r²SCAN gives LaCu2Al4Si in Pmm2 a bulk modulus of 94 GPa.